{"formula": "TiAl", "sg": "P4/mmm", "case": "Ar migration by the interstitial mechanism, at the highest saddle for diffusion within the (001) plane, Ar next to 3 Al and 3 Ti, host Al displaced off the lattice sites", "xc": "DFT-r2SCAN", "remark": "run without spin, though r2SCAN would give the crystal moments", "lower vibrational energy ħω of Ar perpendicular to the migration path (host atoms fixed) [meV]": 29, "energy ħω of the higher of the two Ar modes transverse to the diffusion path (frozen lattice) [meV]": 34}